First-principles data

r²SCAN predicts that non-polar orthorhombic (Pbcn) HfO2 with Y on 6.25% of the cation sites, compensating vacancies on 1.56% of the O sites and uncompensated vacancies on 1.56% of the O sites (stress-free, one quasi-random Hf30Y2O62 cell) (remark: not checked against measurements; an electronic state is unsure) has a shortest edge length of the pseudo-cubic unit cell of 4.935 Å, a middle pseudocubic lattice parameter of 5.229 Å and a longest cell edge in the pseudocubic setting of 5.729 Å.